The removal of one surface atom as NH3(g) on AlN(10-10), with one NH2 on each top Al and one H on each top N, after adsorbing 6.5 HF per nm² (0.93 nm² cell) was studied in HSE06//r²SCAN+rVV10 (remark: not checked against measurements; an upper bound), where its removal energy (at the easiest site found, with any ligands taken from the surface) equals 0.04 eV.

The removal of one surface atom as SiCl3(g) on Cl-covered Si(111) at 10.4 Cl atoms/nm², starting from the clean (2×2) reconstruction with adatoms and rest atoms (1.53 nm² supercell) was studied in RPBE//r²SCAN+rVV10 (remark: not checked against measurements; a rebuilt layer, which a real surface needn't reach; an upper bound), where its removal energy (at the easiest site found, with any ligands taken from the surface) equals 1.48 eV.

The removal of one surface atom as NH3(g) on rearranged form of bare β-Si3N4(0001), after adsorbing 2.7 HF per nm² (1.50 nm² cell) was studied in RPBE//r²SCAN+rVV10 (remark: not checked against measurements; a rebuilt layer, which a real surface needn't reach; an upper bound), where its removal energy (at the easiest site found, with any ligands taken from the surface) equals 8.64 eV.

Within r²SCAN+rVV10, the removal of one surface atom as Ir(g) on Ir(100) slab, initially bare, with O surface coverage of 13.6 atoms per square nanometre (1.18 nm² supercell) (remark: not checked against measurements; an upper bound) is found to have a removal energy (at the easiest site found, with any ligands taken from the surface) of 9.78 eV.